Calculated properties

Q: What does HSE give for the F-Be pair (F_{C}–Be_{Si}) in 4H-CSi (ground-state configuration in each charge state) (remark: not checked against measurements)?
A: The transition level above the valence band top at a hydrostatic volume change of -1.5% (+1/-1) is 1.988 eV, the transition level above the valence band top at a hydrostatic volume change of +1.5% (+1/-1) is 1.977 eV, the transition level above the valence band top at -2% biaxial strain in the (001) plane (+1/-1) is 1.821 eV, the transition level above the valence band top at +2% biaxial strain in the (001) plane (+1/-1) is 1.935 eV, the transition level above the valence band top at -1% strain under uniaxial stress along [100] in the most favourable orientation (+1/-1) is 1.852 eV and the transition level above the valence band top at +1% strain under uniaxial stress along [100] in the most favourable orientation (+1/-1) is 1.934 eV.

Task: estimate the DFT-LDA result for a bilayer of PtSSe (S-Pt-Se from the bottom) on HfS2 sliding from AbC AcB to AbC BaC stacking (sites lettered from the bottom, anions in capitals, strained to a common lattice) (remark: not checked against measurements).
Answer: lattice constant 3.580 Å, change in the electrostatic potential step (vacuum above minus below) -180.6 mV, switchable 2D polarization (half the magnitude of the change in the vertical dipole per area) 0.800 pC/m, sliding barrier (out of AbC AcB stacking) 22.33 meV per unit cell, sliding barrier per area (out of AbC AcB stacking) 2.012 meV/Å² and sliding barrier (out of AbC BaC stacking) 10.29 meV per unit cell

Q: What does r²SCAN give for In-doped polar orthorhombic HfO2 (Pca2₁) with In on 6.25% of cation sites and charge-compensating vacancies on 1.56% of O sites ((111)-oriented film at +2% epitaxial strain, biaxial, one Hf30In2O63 special quasirandom structure, uniform switching in which polar layers become spacers and vice versa) (remark: not checked against measurements; another path to the same state is lower)?
A: The switching barrier is 45.2 meV per formula unit.

Q: What does r2SCAN on HSE06 geometries give for the Mg-As pair (Mg_{C}–As_{C}) in C [Fd-3m, no. 227] (charge 0, spin 1/2, about C3v symmetry, nucleus: C with 4 C at 1.49 to 1.55 Å, 4.84 Å from the atom with the most spin, mean of 3 alike) (remark: in a test radical the isotropic part was over 25% off the all-electron value)?
A: The isotropic ¹³C hyperfine coupling a is 5.48 MHz and the axial ¹³C hyperfine coupling b (A∥ = a + 2b) is 0.93 MHz.

Task: estimate the DFT-LDA result for vacancy-compensated Mg-doped zinc-blende AlN (12.5% of cation sites substituted, 4.17% of N sites vacant) (fully relaxed Al42Mg6N46 supercell, one special quasi-random structure) (remark: not checked against measurements).
Answer: lattice constant a 4.397 Å

Task: estimate the ωB97M-V/SMD//B3LYP-D4 result for the aqueous scission of the germanium–oxygen bond in Ge(OH)-OGeOH (a molecular model for GeO) by HF in the presence of H3O⁺ (3 additional explicit water molecules, 1 M preassociated etchant, associative pathway) (remark: this method missed its lab check).
Answer: electronic energy of the first intermediate relative to the separated reactants (adduct) -97.8 kJ/mol, electronic energy of the second transition state relative to the separated reactants (Ge-F forms, Ge-O breaks and H transfer) -70.6 kJ/mol, electronic energy of the second intermediate relative to the separated reactants (adduct) -108.5 kJ/mol, electronic energy of the third transition state relative to the separated reactants (H transfer) -102.9 kJ/mol, electronic energy of the third intermediate relative to the separated reactants (adduct) -115.6 kJ/mol and electronic energy of the fourth transition state relative to the separated reactants (Ge-O forms and Ge-O breaks) -97.8 kJ/mol

Q: What does harmonic transition-state theory on rev-vdW-DF2 give for the reaction IrO(MeCp)* → Ir(MeCp)* + O* on Ir(111) (remark: this method missed its lab check on barriers; an adsorbate's ring lies on the surface, and has nearly left its metal)?
A: The log10 of the forward rate constant in s⁻¹ (200 °C) is 8.1, the log10 of the forward rate constant in s⁻¹ (300 °C) is 9.2 and the log10 of the forward rate constant in s⁻¹ (400 °C) is 9.9.

Q: What does DD-r2SCAN give for N on O's site next to interstitial H in bixbyite In2O3 [Ia-3] (net spin 1 μB at charge +3 and 0 μB at charge +2, in a metastable form at charge +2) (remark: it has rearranged away from the named sites; one charge is never the lowest (negative U); the pair isn't bound at some charges)?
A: The transition level above valence band (+3/+2) is 1.83 eV and the transition level below conduction band (+3/+2) is 1.69 eV.

Task: estimate the HSE06 on r2SCAN+rVV10 geometries result for a bilayer of GaSe-type GaInS2 (S-In-Ga-S from the bottom) on HfSe2 in AbC BaaB stacking (stacking order: bottom → top, anions: uppercase, in-plane lattices: strained to match) (remark: not checked against measurements).
Answer: calculated band gap 1.19 eV

Q: What does r²SCAN give for the Sr-La pair (Sr_{Hf}–La_{Zr}) in HfO4Zr [Pc, no. 7] (ordered alloy, lowest-energy configuration for each charge state) (remark: the supercell may bias an open shell's anisotropy; not checked against measurements)?
A: The slope of the formation energy with tensile biaxial strain in the (001) plane (charge 0) is -463 meV/% and the slope of the formation energy with tensile strain under uniaxial stress along [100] (charge 0) is -63 meV/%.

Task: estimate the HSE06 on r2SCAN geometries result for an In atom (bonded to 6 O; 3.92 Å from the defect) at an O vacancy holding one H (charge +1; as H on metal; the missing O was bonded to 3 In and 1 Ga; nearest metals In at 2.3 Å, In at 2.4 Å, Ga at 2.4 Å, In at 2.5 Å and Ga at 2.8 Å) in non-crystalline In–Ga–Zn oxide with [In]:[Ga]:[Zn] = 2:3:1 (remark: such values missed their lab check, which had only other elements; a learned potential made the glass).
Answer: quadrupole coupling C_Q of ¹¹⁵In -250 MHz

Task: estimate the RPBE on rescaled rev-vdW-DF2 geometries result for Rh in place of one Ta atom 0.8 Å below the Si-terminated TaSi2(10-12) surface (remark: the same calculation in rev-vdW-DF2 missed its lab check on pure metals).
Answer: substitution energy (Rh taken from solid Rh, Ta returned to solid Ta) -0.36 eV and segregation energy (from the like site 4.2 Å deep, negative if this site is favored) -1.21 eV

Q: What does r2SCAN+rVV10 give for layered hexagonal (held flat) AlN with Mg on 8.33% of the cation sites and Ti on 8.33% of the cation sites (clamped to the wurtzite phase's (0001) plane at +2% biaxial strain, one quasi-random Al40Mg4Ti4N48 cell)?
A: The effective coordination number of N is 4.1 and the mean bond length of N is 1.896 Å.

Task: estimate the rev-vdW-DF2 result for subsurface O_i in W(110) (least strongly bound atom of the O adlayer (5.3 nm⁻², 3 per cell), lowest-energy site at a depth of 2.15 to 4.3 Å, other adatoms remaining on the surface) (remark: not fully relaxed).
Answer: vibrational frequency of O in the fixed host (lowest of three modes) 424 cm⁻¹, vibrational frequency of O in the fixed host (middle of three modes) 687 cm⁻¹ and vibrational frequency of O in the fixed host (highest of three modes) 726 cm⁻¹

Task: estimate the r²SCAN result for Cl on Se's site next to P on Se's site in 2H-WSe2 [P63/mmc] (2H polytype, at the measured lattice, charge 0, C3v symmetry, local vibrational mode: the highest of 2).
Answer: isotope shift of the harmonic wavenumber (³⁷Cl in place of ³⁵Cl at the defect's Cl) -0.6 cm-1

Q: What does HSE give for interstitial F in Al3As4In [P-43m, no. 215] (chemically ordered alloy) (remark: a lower state may be missing; this method missed its lab check)?
A: The transition level above valence band (+1/-1) is 0.30 eV and the transition level below conduction band (+1/-1) is 1.85 eV.

Task: estimate the PBEsol on r2SCAN geometries result for one impact of a neutral 25 eV Ar atom on β-Si3N4(0001) with 6.0 NH2 and 6.0 NH per nm² (incident along the normal, aimed at a point 0.1 Å from the highest Si atom, on a line that passes 0.52 Å from H 0.9 Å above the top and 0.98 Å from N at the top, slab at 0 K, at the moment of the greatest force on the projectile) (remark: not checked against measurements; one trajectory, not a mean).
Answer: potential energy (relative to the slab at rest and the projectile far away) 14.01 eV

Q: What does rev-vdW-DF2 give for atomic O adsorbed on Ru/Si-terminated CsCl-type RuSi(110) precovered with 6.2 CO per nm² (slab cell with a surface area of 0.97 nm²)?
A: The shortest bond from adsorbate O to surface Si is 1.78 Å.

Task: estimate the r²SCAN result for one Cl atom captured by the Ti monovacancy in B2Ti [P6/mmm, no. 191] (Cl coordinated by 6 B and 2 Ti).
Answer: shortest Cl-B distance 2.03 Å, shortest Cl-Ti distance 2.33 Å and distance of Cl from the nearest ideal Ti site (a vacated one) 0.88 Å

Q: What does DD-RSH-CAM give for interstitial Ag in alpha-O2Te [P4_12_12, no. 92] (remark: a lower state may be missing; this method missed its lab check)?
A: The lowest stable charge is -1 e.

Q: What does DLPNO-CCSD(T)/CBS//B3LYP-D4 plus ωB97M-V/SMD solvation give for aqueous-phase scission of the silicon–nitrogen bond in SiF3-NHCH3 (a molecular model for SiCN) by the HF2⁻ ion (microsolvated by 3 extra waters, 1 mol/L etchant, associative route) (remark: this method missed its lab check; the change with temperature is unreliable; ωB97M-V's Si-N barriers are far below those from measured etch rates)?
A: The log10 of the Eyring rate per bond in s⁻¹ (80 °C, 1 mol/L of etchant) is 4.1.

Task: estimate the r²SCAN result for layered hexagonal AlN alloyed with Mg and Si (8.33% and 8.33% of the cation sublattice, respectively), flat layers imposed (on a wurtzite-phase (0001) template at +3% epitaxial strain, single quasirandom Al40Mg4Si4N48 supercell) (remark: not checked against measurements).
Answer: energy relative to the wurtzite film 218.3 meV per formula unit

Task: estimate the HISS + one-dimensional multiphonon theory with HSE06 coupling result for the O-Ga pair (O_{i}–Ga_{Zn}) in GaInO4Zn [P2/m, no. 10] (ordered-cation model, N↑ − N↓ equivalent to 1 μB at q = 0 and 0 μB at q = -1) (remark: one charge is never the lowest (negative U); other routes probably dominate; such values missed their lab check badly, and real capture can be far faster).
Answer: direct multiphonon capture cross-section at 300 K (hole capture at charge -1) 3.7e-17 cm²

Task: estimate the r²SCAN result for a substitutional Cr impurity at the Ti site in SiTi [Pnma, no. 62].
Answer: Bader charge of Cr 0.66 e, magnetic moment of Cr 2.50 μB, relaxation volume -2.3 Å³, shortest Cr-Si distance 2.53 Å and shortest Cr-Ti distance 3.21 Å

Q: What does RPBE at r2SCAN's lattice give for the Mn-B pair (Mn_{Ga}–B_{Ga}) in GaN (charge state +2, Cs symmetry)?
A: The mean distance from B to 3 N neighbours (for the defect's B) is 1.530 Å.

Task: estimate the r2SCAN ΔSCF result for a Zn atom (neighbours O at 1.96, 1.98, 2.09, 2.13 and 2.17 Å; nearest metal In at 2.85 Å) in amorphous In-Ga-Zn oxide (In:Ga:Zn = 2:1:2) (defect-free, quenched sample 7) (remark: not checked against measurements; a learned potential made the glass).
Answer: core-level Zn 2p binding-energy shift (relative to its element's mean in the defect-free film) -0.34 eV

Q: What does HSE give for F_O in amorphous In-Ga-Zn-O (In:Ga:Zn = 3:1:1) (parent site O, CN = 3: Zn (1.91 Å), In (2.02 Å), In (2.03 Å)) (remark: a learned potential made the glass; not checked against measurements; one site in one model)?
A: The Fermi level, counted upwards from the conduction band minimum, at which the ion takes two electrons and parts into a neutral O vacancy and a distant ion (charge +1) is 0.33 eV.

Q: What does PBEsol on r2SCAN+rVV10 geometries give for a wurtzite Al0.67Sc0.33N(0001) film sandwiched between two Pt(111) electrodes under short-circuit boundary conditions (8 cation planes thick, ordered alloy with zigzag chains of the rarer cation, fcc Pt strained to fit the film, abrupt single-domain model, with 1 N removed and 1 O added for each outermost cation at its top interface, polarized toward the top interface) (remark: not checked against measurements; includes any change in the interface's reconstruction)?
A: The energy change from the stoichiometric interface (relative to N2 and O2 at 0 K, uncorrected) is -2.99 eV per N replaced.

Task: estimate the PBEsol on r2SCAN geometries result for the recoil ejection of SiH2 from the surface of initially bare Si(100), with buckled dimers (p(2×2)), then modified (added H: 8.5 per nm²) (kick along the outward normal to the group SiH2 as a whole, which has 2 Si-Si bonds to the surface and whose Si lies 1.28 Å below the highest atom, 1.18 nm² cell at 0 K) (remark: the same calculation in r2SCAN missed its lab check on differences between elements' cohesive energies).
Answer: frozen-atom removal energy (to take neutral SiH2 far away with every atom frozen) 5.06 eV

Q: What does harmonic transition-state theory on rev-vdW-DF2 give for the reaction Ni(CH3NC(CH3)NCH2)* → Ni* + CH3NC(CH3)NCH2* on Al-terminated Ni2Al3(10-11) (remark: this method missed its lab check on barriers; the saddle has no imaginary mode on a rigid slab)?
A: The log10 of the forward rate constant in s⁻¹ (200 °C) is 5.4, the log10 of the forward rate constant in s⁻¹ (300 °C) is 6.6 and the log10 of the forward rate constant in s⁻¹ (400 °C) is 7.5.

Q: What does r²SCAN give for (100) cleavage through a layer of substitutional C on N sites in NTi [Fm-3m, no. 225] (C at 2.79 atoms per nm² = 1 per 4 primitive cells of the plane, no net charge, cut between atomic planes spaced 2.12 Å, Ti+N on both sides, relaxed cleaved surface carrying C)?
A: The Bader charge of C is -1.87 e, the shortest C-Ti distance is 2.118 Å and the height of C above the outermost host atom is 0.05 Å.

Task: estimate the r2SCAN with HSE06 band edges result for Li on Y's site in YAl3N4 [Cm] (an ordered alloy) (remark: the host's gap may be too narrow; not converged with the cell's size).
Answer: transition level above valence band (-1/-2) 2.12 eV and transition level below conduction band (-1/-2) 1.59 eV